Simulation summary

Q: What does PBE give for a (100) thin film of ordered Ga0.8Al0.2P (t_film ≈ 9 Å, surface ∥ parent {310}_cubic)?
A: The VBM depth below vacuum is 4.63 eV.

Q: What does LAK give for the (11-20) face of wurtzite aluminum antimonide (4.4 Å thick film)?
A: The VBM depth below vacuum is 5.46 eV.
In the lab, AlSb (phase not stated) shows an ionisation energy of 5.22 eV (photothreshold).

Q: What does PBE give for the (10-10) face of wurtzite gallium arsenide (space group P63mc) (7.0 Å thick film)?
A: The VBM depth below vacuum is 5.00 eV.
Experimentally, GaAs (F-43m) has an ionisation energy of 5.47 eV (vacuum-cleaved surface).

Task: estimate the r2SCAN result for the (100) face of NaCuSe (space group P4/nmm) (4.0 Å thick film).
Answer: VBM depth below vacuum 2.72 eV